{"formula": "amorphous In-Ga-Zn oxide (In:Ga:Zn = 1:3:2)", "case": "O atom (bonded to 2 Ga and 1 Zn; 2.59 Å from the defect) at an O vacancy holding one H (charge +1; as H on metal; the missing O was bonded to 3 Ga; nearest metals Ga at 1.7 Å, Ga at 2.0 Å, Ga at 2.2 Å, Ga at 3.5 Å and Ga at 3.5 Å)", "xc": "LAK on r²SCAN geometries", "remark": "such values missed their lab check; a learned potential made the glass", "nuclear quadrupole coupling constant C_Q of ¹⁷O [MHz]": 5.63}
{"formula": "amorphous In-Ga-Zn-O (In:Ga:Zn = 1:1:2)", "case": "O atom (neighbours Zn at 1.95 Å (which has 5 O), Zn at 1.96 Å (4 O), Zn at 2.07 Å (4 O), In at 2.20 Å (4 O); 3.38 Å from the defect) at an O vacancy (charge 0; the missing O was bonded to 2 In and 2 Zn; nearest metals Zn at 1.7 Å, In at 1.7 Å, In at 2.3 Å, Zn at 3.0 Å and Ga at 3.5 Å)", "xc": "LAK on r²SCAN geometries", "remark": "such values missed their lab check; a learned potential made the glass; the structure isn't a minimum in HSE06; the sign means little, as η is near 1", "nuclear quadrupole coupling constant C_Q of ¹⁷O [MHz]": 0.88, "EFG asymmetry parameter η": 0.91}
{"formula": "amorphous InGaZnO4", "case": "O atom (bonded to 2 In and 2 Ga; 3.43 Å from the defect) at interstitial H (charge +1; as a hydroxyl; nearest metals In at 2.5 Å, Ga at 2.6 Å, Ga at 2.7 Å, Zn at 2.7 Å and In at 3.0 Å)", "xc": "LAK on r²SCAN geometries", "remark": "such values missed their lab check; a learned potential made the glass", "nuclear quadrupole coupling constant C_Q of ¹⁷O [MHz]": -2.12}
{"formula": "amorphous In-Ga oxide (In:Ga = 1:1)", "case": "O atom (neighbours Ga at 1.81 Å (which has 4 O), Ga at 1.86 Å (4 O), In at 2.15 Å (6 O); 3.2 Å from the defect) at an O vacancy holding one H (charge +1; as H on metal; the missing O was bonded to 1 In and 2 Ga; nearest metals Ga at 1.7 Å, In at 2.2 Å, Ga at 2.8 Å, In at 3.4 Å and Ga at 3.6 Å)", "xc": "LAK on r²SCAN geometries", "remark": "such values missed their lab check; a learned potential made the glass; includes a lasting rearrangement of the glass", "nuclear quadrupole coupling constant C_Q of ¹⁷O [MHz]": 4.07, "EFG asymmetry parameter η": 0.41}
{"formula": "amorphous In-Ga-Zn-O (In:Ga:Zn = 10:1:1)", "case": "O atom (bonded to 2 In and 2 Ga; 3.37 Å from the defect) at interstitial H (charge -1; as H on metal; nearest metals In at 1.8 Å, In at 2.7 Å, In at 2.7 Å, In at 3.1 Å and In at 3.1 Å)", "xc": "DFT-r2SCAN", "remark": "such values missed their lab check; a learned potential made the glass; usually not the lowest form at this charge; the sign means little, as η is near 1", "nuclear quadrupole coupling constant C_Q of ¹⁷O [MHz]": 1.44, "EFG asymmetry parameter η": 0.99}
{"formula": "amorphous In-Ga-Zn-O (In:Ga:Zn = 3:2:1)", "case": "O atom (bonded to 3 In and 1 Zn at 2.07 to 2.25 Å), pristine, quenched model 2", "xc": "LAK on r²SCAN geometries", "remark": "such values missed their lab check; a learned potential made the glass", "nuclear quadrupole coupling constant C_Q of ¹⁷O [MHz]": -2.28}
{"formula": "amorphous In-Ga-Zn-O (In:Ga:Zn = 3:1:2)", "case": "O atom (bonded to 1 In, 1 Ga and 1 Zn at 1.89 to 2.10 Å) (the higher in coupling of 2 such), pristine, quenched model 5", "xc": "LAK on r²SCAN geometries", "remark": "such values missed their lab check; a learned potential made the glass", "nuclear quadrupole coupling constant C_Q of ¹⁷O [MHz]": 4.44}
{"formula": "amorphous In-Ga-Zn-O (In:Ga:Zn = 4:2:3)", "case": "O atom (bonded to 3 In and 1 Zn at 2.03 to 2.31 Å), pristine, quenched model 2", "xc": "LAK on r²SCAN geometries", "remark": "such values missed their lab check; a learned potential made the glass", "nuclear quadrupole coupling constant C_Q of ¹⁷O [MHz]": -2.21}
{"formula": "amorphous In-Ga-Zn-O (In:Ga:Zn = 4:1:1)", "case": "O atom (bonded to 3 In and 1 Ga; 2.25 Å from the defect) at interstitial H (charge -1; as H on metal; nearest metals In at 1.7 Å, In at 2.1 Å, In at 3.1 Å, Ga at 3.2 Å and Ga at 3.4 Å)", "xc": "DFT-r2SCAN", "remark": "such values missed their lab check; a learned potential made the glass; usually not the lowest form at this charge", "nuclear quadrupole coupling constant C_Q of ¹⁷O [MHz]": 1.91, "EFG asymmetry parameter η": 0.79}
{"formula": "a-InZnO (In:Zn = 1:1)", "case": "O atom (bonded to 2 In and 2 Zn; 3.62 Å from the defect) at an O vacancy holding two H (charge +2; as one H on metal and a hydroxyl; the missing O was bonded to 4 In; nearest metals In at 1.9 Å, In at 2.2 Å, In at 2.3 Å, In at 2.3 Å and Zn at 3.5 Å)", "xc": "DFT-r2SCAN", "remark": "such values missed their lab check; a learned potential made the glass", "nuclear quadrupole coupling constant C_Q of ¹⁷O [MHz]": -4.50, "EFG asymmetry parameter η": 0.66}
{"formula": "a-InZnO (In:Zn = 1:3)", "case": "O atom (bonded to 3 In and 1 Zn at 2.12 to 2.19 Å), pristine, quenched model 4", "xc": "DFT-r2SCAN", "remark": "such values missed their lab check; a learned potential made the glass", "nuclear quadrupole coupling constant C_Q of ¹⁷O [MHz]": 4.00, "EFG asymmetry parameter η": 0.56}
{"formula": "In₂O₃ in the amorphous phase", "case": "O atom (bonded to 4 In at 2.12 to 2.40 Å), pristine, quenched model 1", "xc": "LAK on r²SCAN geometries", "remark": "such values missed their lab check; a learned potential made the glass; the sign means little, as η is near 1", "nuclear quadrupole coupling constant C_Q of ¹⁷O [MHz]": 1.88}
{"formula": "Ga₂O₃ in the amorphous phase", "case": "O atom (bonded to 3 Ga; 2.91 Å from the defect) at an O vacancy (charge 0; the missing O was bonded to 3 Ga; nearest metals Ga at 1.4 Å, Ga at 1.5 Å, Ga at 2.3 Å, Ga at 3.2 Å and Ga at 3.6 Å)", "xc": "DFT-r2SCAN", "remark": "such values missed their lab check; a learned potential made the glass; the sign means little, as η is near 1", "nuclear quadrupole coupling constant C_Q of ¹⁷O [MHz]": 5.10, "EFG asymmetry parameter η": 0.93}
{"formula": "amorphous In-Ga-Zn oxide (In:Ga:Zn = 5:1:6)", "case": "O atom (bonded to 2 In, 1 Ga and 1 Zn; 3.31 Å from the defect) at an O vacancy (charge 0; the missing O was bonded to 1 In and 3 Zn; nearest metals In at 1.5 Å, Zn at 1.5 Å, Zn at 2.4 Å, Zn at 2.9 Å and In at 3.5 Å)", "xc": "LAK on r²SCAN geometries", "remark": "such values missed their lab check; a learned potential made the glass; it may ionize in a larger cell", "nuclear quadrupole coupling constant C_Q of ¹⁷O [MHz]": -1.42}
{"formula": "amorphous In-Ga-Zn-O (In:Ga:Zn = 1:3:6)", "case": "O atom (bonded to 2 Ga and 2 Zn at 1.89 to 2.15 Å), pristine, quenched model 2", "xc": "r²SCAN with semicore states", "remark": "such values missed their lab check; a learned potential made the glass", "nuclear quadrupole coupling constant C_Q of ¹⁷O [MHz]": 2.85}
{"formula": "a-InGaO (In:Ga = 1:5)", "case": "O atom (bonded to 4 Ga; 2.69 Å from the defect) at interstitial H (charge +1; as a hydroxyl; nearest metals In at 2.4 Å, Ga at 2.5 Å, In at 2.6 Å, Ga at 3.0 Å and Ga at 3.4 Å)", "xc": "LAK on r²SCAN geometries", "remark": "such values missed their lab check; a learned potential made the glass", "nuclear quadrupole coupling constant C_Q of ¹⁷O [MHz]": -3.15}
{"formula": "a-InGaO (In:Ga = 2:1)", "case": "O atom (bonded to 3 In and 1 Ga; 3.59 Å from the defect) at interstitial H (charge +1; as a hydroxyl; nearest metals Ga at 2.5 Å, Ga at 2.6 Å, In at 2.7 Å, In at 2.8 Å and In at 2.9 Å)", "xc": "HSE06 on r²SCAN geometries", "remark": "such values missed their lab check; a learned potential made the glass", "nuclear quadrupole coupling constant C_Q of ¹⁷O [MHz]": 1.78}
{"formula": "amorphous In-Ga-Zn oxide (In:Ga:Zn = 2:2:1)", "case": "O atom (of a hydroxyl; neighbours Zn at 2.05 Å (which has 4 O), In at 2.21 Å (5 O), Zn at 2.21 Å (5 O); H at 0.986 Å; 0.99 Å from the defect) at interstitial H (charge -1; as a hydroxyl; nearest metals Zn at 2.5 Å, In at 2.7 Å, In at 2.8 Å, Ga at 2.9 Å and Zn at 2.9 Å)", "xc": "LAK on r²SCAN geometries", "remark": "such values missed their lab check; a learned potential made the glass; it may ionize in a larger cell; metals trap two of the electrons, and in HSE06 such forms are almost never as stable as charge +1; includes a lasting rearrangement of the glass", "nuclear quadrupole coupling constant C_Q of ¹⁷O [MHz]": -5.67, "EFG asymmetry parameter η": 0.62}
{"formula": "a-GaZnO (Ga:Zn = 1:5)", "case": "O atom (bonded to 4 Zn; 3.47 Å from the defect) at an O vacancy (charge 0; the missing O was bonded to 1 Ga and 3 Zn; nearest metals Zn at 1.3 Å, Zn at 1.6 Å, Zn at 1.8 Å, Ga at 2.3 Å and Zn at 3.3 Å)", "xc": "LAK on r²SCAN geometries", "remark": "such values missed their lab check; a learned potential made the glass", "nuclear quadrupole coupling constant C_Q of ¹⁷O [MHz]": -3.61}
{"formula": "amorphous Ga-Zn oxide (Ga:Zn = 2:1)", "case": "O atom (bonded to 1 Ga and 2 Zn; 3.12 Å from the defect) at interstitial H (charge +1; as a hydroxyl; nearest metals Ga at 2.4 Å, Zn at 2.5 Å, Zn at 2.5 Å, Ga at 2.7 Å and Ga at 2.8 Å)", "xc": "LAK on r²SCAN geometries", "remark": "such values missed their lab check; a learned potential made the glass", "nuclear quadrupole coupling constant C_Q of ¹⁷O [MHz]": 5.39}
{"formula": "amorphous In-Ga-Zn-O (In:Ga:Zn = 5:1:3)", "case": "O atom (bonded to 2 In and 2 Zn; 3.77 Å from the defect) at an O vacancy holding one H (charge +1; as H on metal; the missing O was bonded to 1 Ga and 2 Zn; nearest metals Ga at 1.8 Å, Zn at 2.0 Å, Zn at 2.3 Å, Zn at 2.9 Å and Zn at 3.2 Å)", "xc": "DFT-r2SCAN", "remark": "such values missed their lab check; a learned potential made the glass", "nuclear quadrupole coupling constant C_Q of ¹⁷O [MHz]": 0.92, "EFG asymmetry parameter η": 0.10}
{"formula": "amorphous In-Ga-Zn-O (In:Ga:Zn = 2:1:1)", "case": "O atom (bonded to 2 In and 1 Zn at 1.96 to 2.07 Å), pristine, quenched model 2", "xc": "HSE06 on r²SCAN geometries", "remark": "such values missed their lab check; a learned potential made the glass", "nuclear quadrupole coupling constant C_Q of ¹⁷O [MHz]": 5.36}
{"formula": "a-GaZnO (Ga:Zn = 5:1)", "case": "O atom (bonded to 3 Ga and 1 Zn; 3.78 Å from the defect) at interstitial H (charge +1; as a hydroxyl; nearest metals Ga at 2.4 Å, Ga at 2.6 Å, Ga at 2.6 Å, Ga at 2.8 Å and Ga at 3.4 Å)", "xc": "HSE06 on r²SCAN geometries", "remark": "such values missed their lab check; a learned potential made the glass; includes a lasting rearrangement of the glass", "nuclear quadrupole coupling constant C_Q of ¹⁷O [MHz]": -1.72}
{"formula": "amorphous In-Ga-Zn oxide (In:Ga:Zn = 1:1:4)", "case": "O atom (bonded to 3 In and 1 Zn; 3.50 Å from the defect) at interstitial H (charge -1; as H on metal; nearest metals Zn at 1.7 Å, In at 2.0 Å, Zn at 2.4 Å, Zn at 3.1 Å and Ga at 3.3 Å)", "xc": "LAK on r²SCAN geometries", "remark": "such values missed their lab check; a learned potential made the glass; usually not the lowest form at this charge", "nuclear quadrupole coupling constant C_Q of ¹⁷O [MHz]": 2.27}
{"formula": "amorphous In-Zn oxide (In:Zn = 1:5)", "case": "O atom (bonded to 4 Zn; 3.58 Å from the defect) at an O vacancy holding two H (charge +2; as one H on metal and a hydroxyl; the missing O was bonded to 1 In and 3 Zn; nearest metals Zn at 1.9 Å, Zn at 2.2 Å, In at 2.3 Å, Zn at 2.8 Å and Zn at 3.1 Å)", "xc": "LAK on r²SCAN geometries", "remark": "such values missed their lab check; a learned potential made the glass", "nuclear quadrupole coupling constant C_Q of ¹⁷O [MHz]": -2.93}
{"formula": "amorphous In-Ga-Zn oxide (In:Ga:Zn = 1:2:1)", "case": "O atom (bonded to 4 In; 2.54 Å from the defect) at interstitial H (charge +1; as a hydroxyl; nearest metals Ga at 2.4 Å, In at 2.6 Å, In at 2.7 Å, In at 2.9 Å and In at 3.0 Å)", "xc": "LAK on r²SCAN geometries", "remark": "such values missed their lab check; a learned potential made the glass", "nuclear quadrupole coupling constant C_Q of ¹⁷O [MHz]": 1.75}